gaseous GeH3(OMe), name: methoxygermane by binary-encounter-Bethe (BEB) theory on Hartree-Fock orbitals with an ωB97M-V threshold (remark: not checked against measurements) → total electron impact ionisation cross-section at 100 eV 8.38 Å², total electron impact ionisation cross-section at 200 eV 6.65 Å², total electron impact ionisation cross-section at 500 eV 3.90 Å², total electron impact ionisation cross-section at 1000 eV 2.36 Å²
amorphous InGaZnO4 of low density (5.24 g/cm³), O atom (neighbours Ga at 1.85 Å (which has 4 O), Zn at 1.94 Å (4 O), In at 2.15 Å (4 O); 2.47 Å from the defect) at an O vacancy (charge +2; the missing O was bonded to 1 In, 1 Ga and 1 Zn; nearest metals In at 2.3 Å, Zn at 2.4 Å, Ga at 2.8 Å, In at 3.1 Å and Ga at 3.4 Å) by r²SCAN (remark: not checked against measurements; a learned potential made the glass; without the cell's charged background, about 0.2 eV higher per unit of positive charge; with the core hole its sign may differ) → initial-state oxygen 1s core-electron binding energy minus its mean value in the film without defects 0.93 eV, initial-state contribution to the O 1s binding energy shift, referenced to the same atom with no defect present 1.24 eV
molecular O2 interstitial defect in a-Ga2O3, at a site beside a void where it rests at charge 0 as a triplet O2 molecule, with O bonded to no metal, and O bonded to no metal by HSE06 (relaxed in HSE06) (remark: a learned potential made the glass; not checked against measurements, and a related check on crystals missed; one site in one model) → U_eff -0.56 eV
HfO2 (Pca2₁) doped with Ti at 6.25% of the cation sublattice, (001) film at -2% biaxial strain, one quasi-random Hf30Ti2O64 cell, single domain, axis 1 the long one and 3 along the polarization as counted from fluorite by LDA (remark: not checked against measurements) → elastic stiffness C44 97 GPa, elastic stiffness C55 110 GPa, elastic stiffness C66 160 GPa
GaAs (F-43m), interstitial Cu atom at a coherent twin interface on the (111) plane, a rotation twin, charge +1, relative to its lowest site in the bulk on the polar fault's lower-energy side by r²SCAN (VASP) (remark: not checked against measurements; uncertain by about 0.005 eV from the potential step across the fault) → E_site at d = 0.0 Å from the fault center (neighbors: 3 As, 3 Ga) 0.001 eV, site energy at 1.5 Å from the fault center toward the cation face, next to 3 As and 3 Ga -0.050 eV, E_site (1.8 Å from the fault midplane toward the anion face, neighbors: 3 As + 3 Ga) -0.017 eV, relative energy of the site coordinated by 4 As, 2.9 Å from the fault centre towards the anion-terminated face -0.019 eV, site energy at 3.3 Å from the fault center toward the cation face, next to 3 As and 3 Ga -0.010 eV, relative energy of the site coordinated by 4 Ga, 3.6 Å from the fault centre towards the anion-terminated face 0.213 eV
SOCl2 on amorphous HfO2 with 6.7 OH/nm², coverage 0.84 per nm², intact by ωB97M-V//r²SCAN+rVV10 (remark: not checked against measurements; one small patch, and a learned potential made the glass; at best metastable, as a reacted form is lower in r2SCAN+rVV10) → adsorption energy, negative when adsorption is favourable -0.95 eV
Pca2₁ Hf0.5Zr0.5O2 with 6.25% La on cation sites, compensated by vacancies on 1.56% of O sites, (001) film at +2% biaxial strain, one quasi-random Hf15Zr15La2O63 cell by r²SCAN+rVV10 → Bader charge of La (average) 2.15 e, Bader charge of Hf (average) 2.73 e, Bader charge of Zr (average) 2.68 e, Bader charge of O (average) -1.36 e
oxygen interstitial (O_i) in a-In-Ga-Zn-O with In:Ga:Zn = 5:1:6, mean over sites by HSE (remark: a learned potential made the glass; not checked against measurements, and a related check on crystals missed) → (0/−2) level relative to the valence band maximum 1.47 eV
zinc-blende GeSi (F-43m), interstitial Li, ordered model, charge +1, no free-carrier scattering, 1e20 defects/cm³ by HSE06 (partly with r²SCAN force constants) + T-matrix and Boltzmann transport (remark: the same calculation in r2SCAN missed its lab check on dopants that give free carriers; the real, disordered material conducts heat much less well) → κ_lat at 300 K with boundary scattering (L = 20 nm) 9.47 W m⁻¹ K⁻¹, κ_lat at 300 K with boundary scattering (L = 100 nm) 24.6 W m⁻¹ K⁻¹, κ_lat at 300 K with boundary scattering (L = 1000 nm) 59.6 W m⁻¹ K⁻¹
amorphous gallium zinc oxide (Ga:Zn = 1:1 in atomic ratio) with interstitial hydrogen, 162-atom sample no. 5 by r²SCAN + transition-state theory (remark: a learned potential made the glass; the activation energy is too high, to judge by measurements) → log10 D_eff [cm²/s] (T = 100 °C, EF = CBM, trapping at q = -1) -15.0, log10 D_eff [cm²/s] (T = 200 °C, EF = CBM, trapping at q = -1) -12.3, log10 D_eff [cm²/s] (T = 300 °C, EF = CBM, trapping at q = -1) -10.5, log10 D_eff [cm²/s] (T = 400 °C, EF = CBM, trapping at q = -1) -9.3
the gas-phase dissociation B2Cl4 → BCl2BCl + Cl, parent molecule: diboron tetrachloride by PBE0-D3(BJ)//ωB97X-D3(BJ) (remark: not checked against measurements) → bond dissociation energy at 0 K 4.64 eV
Ta2O5 in non-crystalline form, reaction Ta-O + H2 → Ta-H + H-O of one molecule with one Ta-O bond, at one 1.92 Å bond picked for a low transition state, with the attacked Ta bonded to 5 O, and the leaving O to 2 Ta at an angle of 132° to the bond by PBE0-D3(BJ) on r²SCAN+rVV10 geometries (remark: a learned potential made the glass) → calculated zone-center band gap of the bare supercell before adding the molecule 5.52 eV, calculated Γ-point band gap of the supercell in the pre-reaction complex 5.54 eV
RuAl (Pm-3m), under a constant hydrostatic pressure of 4 GPa, in tension along [111], other stresses relaxed, stress and strain counted from the hydrostatic state by GGA-PBEsol (remark: not checked against measurements; in r2SCAN an instability sets in before the peak) → ideal tensile strength (ITS, first local maximum in true stress) 26.3 GPa, engineering tensile strain at peak stress 17.5 %
a single Cu adatom on α-cristobalite SiO2(101) with 4.9 Si-CH3 per nm², unreacted with the surface by r²SCAN+rVV10 (remark: this method missed its lab check) → single-atom adsorption strength relative to the gas-phase atom (higher = more strongly bound) 0.48 eV
Si-F bond breaking on halogen-etched silicon with H2O as the attacking species (SiH(SiH3)2-F cluster, aq.), 3 further explicit waters, in pure water, associative path by PBE0-D3(BJ)/SMD//B3LYP-D4 (remark: this method missed its lab check) → free energy of the pre-reaction complex with respect to the isolated reactants at 25 °C 19.9 kJ/mol, ΔG of the adduct intermediate with respect to the separate reactants at 25 °C 63.2 kJ/mol, Gibbs free energy of the product complex relative to the separated reactants at 25 °C 19.2 kJ/mol
a (111) superlattice of rock-salt SrO and BaO, 1 and 1 cation planes in turn, stress-free by r²SCAN+rVV10 (remark: not checked against measurements) → energy relative to 0.5 rock-salt SrO + 0.5 rock-salt BaO 44.7 meV per formula unit
single Au adatom on a monolayer of Au adopting the in-plane lattice of Ru(0001) by r²SCAN+rVV10 (remark: the added element's arrangement is assumed) → minimum adatom–Au distance at the TS of the lowest-barrier hop 2.68 Å, saddle-point height over the outermost atom of the clean surface, lowest-energy hopping path 2.21 Å, QTAIM (Bader) charge at the saddle point of the lowest-barrier hop -0.09 e, magnitude of the adatom's Hirshfeld magnetic moment (spin only) at the easiest hop's transition state 0.00 μB
reaction Mo((CH3)3CN)2Cl2* → Mo((CH3)3CN)Cl2* + (CH3)3CN* on Mo(110) by harmonic transition-state theory on rev-vdW-DF2 (remark: this method missed its lab check on barriers; a bond is so stretched that an adsorbate may be little more than its pieces; the barrier may be far too high, as the path may not begin at the reactant's lowest pose; it probably has a faster way to split; further bonds break past the saddle) → log10 of the backward rate constant in site⁻¹ s⁻¹ at 300 °C and unit coverages 3.1
aqueous half-reaction [Cu(OH)4]⁻ + H2O + H⁺ + e⁻ ⇌ [Cu(OH)3(H2O)2]⁻ by PBE0-D3(BJ)/SMD//B3LYP-D4 with 12 explicit outer waters (remark: the method's mean absolute error on like measurements is 0.19 V) → E° vs SHE 1.92 V
NbAu2 (P6/mmm) by GGA-PBEsol (remark: not checked against measurements; the lattice has imaginary phonons at 295 K in one or more functionals) → areal ballistic conductance for transport normal to the (0001) plane 0.641 ×10¹⁵ S/m², areal ballistic conductance for transport normal to the (10-10) plane 0.275 ×10¹⁵ S/m², areal ballistic conductance for transport normal to the (11-20) plane 0.281 ×10¹⁵ S/m², areal ballistic conductance for transport normal to the (10-11) plane 0.583 ×10¹⁵ S/m², direction-averaged specific Sharvin conductance 0.455 ×10¹⁵ S/m²
HfZrO4 (P21), N on O's site, an ordered alloy, on the 2a site with 2 Zr + 1 Hf + 1 O neighbours at a mean 2.21 Å by r²SCAN with HSE06 band edges (remark: the host's gap may be too narrow; this method missed its lab check) → (+4/+3) level relative to the valence band maximum 0.89 eV, (+4/+3) level's depth below the conduction band minimum 4.81 eV, (0/−1) level relative to the valence band maximum 2.19 eV, (0/−1) level's depth below the conduction band minimum 3.52 eV
gaseous Rh(acac)(C2H4)2⁺, doublet, cation of: (acetylacetonato)bis(ethylene)rhodium by ωB97X-D3(BJ) → net Hirshfeld charge on the Rh atom 0.61 e, total Hirshfeld charge of the acac fragment 0.02 e, Hirshfeld charge on each ethylene ligand 0.19 e, Hirshfeld spin density on Rh 0.95, Hirshfeld spin population on the acetylacetonato ligand 0.04, Hirshfeld spin population on each ethylene ligand 0.01
SiH3Br adsorbed on Si-terminated ZrSi2(021) (axes c < a < b) by RPBE//rev-vdW-DF2 (remark: the same calculation in rev-vdW-DF2 missed its lab check) → surface binding energy of the adsorbate, Eb (negative if bound) 0.06 eV, E_f [SiH4(g)/HBr(g)/H2(g) reference] -0.62 eV
gas-phase dissociative electron attachment e⁻ + Bi(NMe2) → Bi + NMe2⁻ by ωB97M-V//ωB97X-D3(BJ) (remark: not checked against measurements; a ground state's spin is unsure) → minimum energy thermochemically required for the reaction at 0 K 1.09 eV
gaseous Mo(OMe), name: methoxomolybdenum by ωB97M-V//ωB97X-D3(BJ) → Mo 5s character of the vertically ionized orbital 61 %, Mo 4d character of the vertically ionized orbital 26 %, O 2p character of the vertically ionized orbital 6 %, hole-orbital weight outside the occupied free-atom shells (vertical ionization) 7 %, r_rms of the orbital vacated on vertical ionisation 1.8 Å
N dangling bond (backed by two Si) with added H near the interface of SiO2 on Si3N4, 3.7 Å into the amorphous Si3N4 from interface 2 by r²SCAN (remark: one site in one model; this method missed its lab check) → N–H bond length in charge state 0 1.008 Å, harmonic N–H stretching wavenumber in charge state 0 3571 cm⁻¹, anharmonic N–H stretch-mode frequency at charge state 0 3414 cm⁻¹, harmonic ν(N-D) at q = 0 2609 cm⁻¹, ν_anh(N-D), charge 0 2525 cm⁻¹
the gas-phase reaction Sc(dmamp)3 → Sc(dmamp)2 + dmamp, dmamp: 1-dimethylamino-2-methyl-2-propoxo by r²SCAN-D4//PBE0-D3(BJ) (remark: not checked against measurements; the functionals disagree widely) → bond dissociation enthalpy (BDE) at 298 K 480.9 kJ/mol
CH2CHCHCHCHCHCC* → CHCHCHCHCHCHCC* + H* on Cu(111) by r²SCAN+rVV10//rev-vdW-DF2 (remark: the same calculation in rev-vdW-DF2 missed its lab check) → ETS − EIS, with the adsorbed reactant as initial state 1.14 eV
ZrSiO4 in non-crystalline form, reaction Zr-O + H2O → Zr-OH + H-O of one molecule with one Zr-O bond, at one 2.07 Å bond picked for a low transition state, with the attacked Zr bonded to 5 O, and the leaving O to 3 Zr at angles of 99° and 155° to the bond by transition-state theory on r²SCAN+rVV10 (remark: not checked against measurements; a learned potential made the glass; other bonds change too; may be several orders of magnitude too high; the search is unsure in glasses with a metal; the attacked bond doesn't fully break; no tunnelling or back reaction) → log₁₀ k (k in s⁻¹, from the reactant complex, 25 °C) 7.8, log10 of the number of reactions per bond per second at 25 °C when equilibrated with the gas at 1 bar 7.8
ZnMe2 adsorbed on β-Si3N4(0001) with 6.0 NH2 and 6.0 NH per nm², coverage 0.67 per nm², intact by HSE06-D3//r²SCAN+rVV10 (remark: not checked against measurements) → adsorption energy, negative when adsorption is favourable -0.64 eV
the aqueous equilibrium [Ge(OH)5]⁻ + H3PO4 ⇌ [Ge(HPO4)(OH)3]⁻ + 2 H2O, ligand, in any protonation state: phosphate by ωB97M-V/C-PCM//B3LYP-D4 with no outer waters (remark: not checked against measurements, and ωB97M-V/SMD's mean absolute error on binding constants is 8.1 log units) → log10 equilibrium constant (25 °C) 11.1
CH2NH adsorbed on Al3Sc(111) exposing both Al and Sc atoms by optB88-vdW//rev-vdW-DF2 (remark: the same calculation in rev-vdW-DF2 missed its lab check) → surface binding energy of the adsorbate, Eb (negative if bound) -2.12 eV, E_f [CH4(g)/NH3(g)/H2(g) reference] 0.23 eV